Simulation summary

formula	space group	case	method	result
cubic Cs2SiH6	Fm-3m	-	GAM	lowest optical phonon at the zone centre (negative if imaginary) 62.82 cm⁻¹; mean electronic relative permittivity 2.937; long-wavelength refractive index (mean over directions) 1.714; birefringence (extraordinary less ordinary index) 0.000
rhombohedral BiInKCs	R3m	-	PET-OMAD-S (machine-learned potential)	bulk modulus 9 GPa
rhombohedral NiCu3PdSc	R3m	+1.5% biaxial strain in the (0001) plane	MS2	density of states within about 0.2 eV of the Fermi level 0.456 states/eV per atom
tetragonal BiSnAg	P4/nmm	-	HSE12+SOC	density of states within about 0.4 eV of the Fermi level 0.433 states/eV per atom